formula, space group, case, functional, remark, ⁹¹Zr principal hyperfine coupling constant of smallest magnitude [MHz], intermediate-magnitude principal value of the ⁹¹Zr hyperfine tensor [MHz], zirconium-91 principal hyperfine coupling (largest in magnitude) [MHz]
monoclinic zirconium dioxide, -, "point defect Ni_Zr, charge 0, spin 1, about C1 symmetry, nucleus: Zr with 7 O at 2.05 to 2.28 Å, 3.87 Å from the atom with the most spin", HSE06 hybrid DFT, "hardly checked against measurements for such a metal; a lower, rearranged state exists; the isotropic part is numerically unsure by about 3 MHz; the isotropic part lacks core polarization", 4.72, 5.02, 5.46
ordered Hf0.5Zr0.5O2, "Pc, monoclinic", "nearest-neighbor W_Hf–C_O pair, polar orthorhombic phase, Hf and Zr in alternate (001) planes, charge -1, spin 1/2, on the O site with 1 Hf and 2 Zr at a mean 2.11 Å, about C1 symmetry, nucleus: Zr with 6 O at 2.05 to 2.25 Å and 1 C at 2.22 Å, 3.17 Å from the atom with the most spin", HSE06 hybrid DFT, hardly checked against measurements for such a metal; the isotropic part is numerically unsure by about 3 MHz; the isotropic part lacks core polarization, 7.32, 8.87, 11.5